r2SCAN meta-GGA run on V8MoGe (P2/m), (10-2) surface finished: surface energy = 2.44 J/m2
r2SCAN meta-GGA run on V2Pd5Cu (Cmmm) finished: formation energy = -0.26 eV/atom
PBEsol+DMFT at 600 K, paramagnetic run on infinite-layer SrFeO₂ (P4/mmm, #123) finished: largest instantaneous local moment along one axis by DMFT = 3.85 μB, paramagnet's largest lasting local moment along one axis by DMFT = 3.81 μB, gap of the paramagnet by DMFT = 1.1 eV
r2SCAN meta-GGA run on trigonal In₂C (P3̄, #147) finished: volume = 21.3 Å³/atom
r2SCAN meta-GGA run on monoclinic LiMnOs₃ (C2/m, #12) finished: volume = 14.6 Å³/atom
r2SCAN meta-GGA run on Mn4Fe5 (I4/mmm) finished: shear modulus = 61 GPa, Young's modulus = 151 GPa
r2SCAN meta-GGA run on tetragonal NiCoAlO₄ (I4̄2d, #122) finished: volume = 9.2 Å³/atom
r2SCAN+rVV10 run on triclinic WSb₂F (P1, #1) finished: formation energy = -0.79 eV/atom
r2SCAN meta-GGA run on Ir2O2F3 (Imm2) (remark: the magnetic order is undecided) finished: net magnetic moment = 0.14 μB/atom
r2SCAN meta-GGA run on cubic V₆CoP (Pm3̄, #200) finished: formation energy = -0.38 eV/atom
r2SCAN meta-GGA run on monoclinic Ba₃Mo₂As₄ (Cm, #8) finished: formation energy = -0.93 eV/atom
r2SCAN meta-GGA run on BaMn3FeF11 (R3) (remark: the magnetic order is undecided) finished: largest atomic moment = 4.14 μB, magnetisation = 0.52 T, lead of parallel spins over the best other order = -24 meV per magnetic atom